Computed values

In2Ga3As4Sb in No. 119
functional: GGA-PBEsol
V/N: 26 Å³ per atom